| formula | system | theory | remark | result |
|---|---|---|---|---|
| gaseous Ta(NtBu)(NMe2) | name: (tert-butylimido)(dimethylamido)tantalum | binary-encounter-Bethe (BEB) theory on Hartree-Fock orbitals with an ωB97M-V threshold | not checked against measurements; Hartree-Fock's electronic state may differ from DFT's | peak electron-impact TICS 26.0 Å²; electron impact energy at maximum σ$_{ion}$ 71 eV |
| gaseous HfCl3Br | name: bromotrichlorohafnium | binary-encounter-Bethe (BEB) theory on Hartree-Fock orbitals with an ωB97M-V threshold | not checked against measurements; Hartree-Fock's electronic state may differ from DFT's | peak electron-impact TICS 16.0 Å²; electron impact energy at maximum σ$_{ion}$ 70 eV |
| gaseous HfCp(NH2)3 | name: triamido(cyclopentadienyl)hafnium | binary-encounter-Bethe (BEB) theory on Hartree-Fock orbitals with an ωB97M-V threshold | not checked against measurements; Hartree-Fock's electronic state may differ from DFT's | peak electron-impact TICS 22.6 Å²; electron impact energy at maximum σ$_{ion}$ 75 eV |
| gaseous LaH(NHMe)2 | name: hydridobis(methylamido)lanthanum | binary-encounter-Bethe (BEB) theory on Hartree-Fock orbitals with an ωB97M-V threshold | not checked against measurements; Hartree-Fock's electronic state may differ from DFT's | peak electron-impact TICS 17.0 Å²; electron impact energy at maximum σ$_{ion}$ 70 eV |
| gaseous BMeCl | name: chloro(methyl)boron | binary-encounter-Bethe (BEB) theory on Hartree-Fock orbitals with an ωB97M-V threshold | not checked against measurements | peak electron-impact TICS 8.02 Å²; electron impact energy at maximum σ$_{ion}$ 70 eV |
| gaseous AsO2 | name: arsenic dioxide | binary-encounter-Bethe (BEB) theory on Hartree-Fock orbitals with an ωB97M-V threshold | not checked against measurements; its ionization threshold is unsure | peak electron-impact TICS 5.44 Å²; electron impact energy at maximum σ$_{ion}$ 89 eV |
| gaseous TiEtCl3 | name: trichloro(ethyl)titanium | binary-encounter-Bethe (BEB) theory on Hartree-Fock orbitals with an ωB97M-V threshold | not checked against measurements; Hartree-Fock's electronic state may differ from DFT's | peak electron-impact TICS 17.2 Å²; electron impact energy at maximum σ$_{ion}$ 74 eV |
| gaseous CrMe2 | name: dimethylchromium | binary-encounter-Bethe (BEB) theory on Hartree-Fock orbitals with an ωB97M-V threshold | not checked against measurements; its ionization threshold is unsure; Hartree-Fock's electronic state may differ from DFT's | peak electron-impact TICS 10.3 Å²; electron impact energy at maximum σ$_{ion}$ 74 eV |
| gaseous Ru(CO)4(OH2) | name: aquatetracarbonylruthenium | binary-encounter-Bethe (BEB) theory on Hartree-Fock orbitals with an ωB97M-V threshold | not checked against measurements; Hartree-Fock's electronic state may differ from DFT's | peak electron-impact TICS 17.6 Å²; electron impact energy at maximum σ$_{ion}$ 92 eV |
| gaseous InMe(NEtMe) | name: (ethylmethylamido)(methyl)indium | binary-encounter-Bethe (BEB) theory on Hartree-Fock orbitals with an ωB97M-V threshold | not checked against measurements | peak electron-impact TICS 17.8 Å²; electron impact energy at maximum σ$_{ion}$ 74 eV |
| gaseous V(NH2)3 | name: triamidovanadium | binary-encounter-Bethe (BEB) theory on Hartree-Fock orbitals with an ωB97M-V threshold | not checked against measurements; Hartree-Fock's electronic state may differ from DFT's | peak electron-impact TICS 11.5 Å²; electron impact energy at maximum σ$_{ion}$ 79 eV |
| gaseous C6HF5 | name: pentafluorobenzene | binary-encounter-Bethe (BEB) theory on Hartree-Fock orbitals with an ωB97M-V threshold | - | peak electron-impact TICS 13.3 Å² |
| gaseous HfCl3(Me-amd) | name: trichloro(N,N'-dimethylacetamidinato)hafnium | binary-encounter-Bethe (BEB) theory on Hartree-Fock orbitals with an ωB97M-V threshold | not checked against measurements; Hartree-Fock's electronic state may differ from DFT's | peak electron-impact TICS 25.8 Å²; electron impact energy at maximum σ$_{ion}$ 76 eV |
| gaseous WHF4 | name: tetrafluorohydridotungsten | binary-encounter-Bethe (BEB) theory on Hartree-Fock orbitals with an ωB97M-V threshold | not checked against measurements; Hartree-Fock's electronic state may differ from DFT's | peak electron-impact TICS 7.69 Å²; electron impact energy at maximum σ$_{ion}$ 116 eV |
| gaseous TaH2Cl3 | name: trichlorodihydridotantalum | binary-encounter-Bethe (BEB) theory on Hartree-Fock orbitals with an ωB97M-V threshold | not checked against measurements; Hartree-Fock's electronic state may differ from DFT's | peak electron-impact TICS 13.6 Å²; electron impact energy at maximum σ$_{ion}$ 72 eV |
| gaseous AlCpH2 | name: (cyclopentadienyl)dihydridoaluminium | binary-encounter-Bethe (BEB) theory on Hartree-Fock orbitals with an ωB97M-V threshold | not checked against measurements | peak electron-impact TICS 14.3 Å²; electron impact energy at maximum σ$_{ion}$ 68 eV |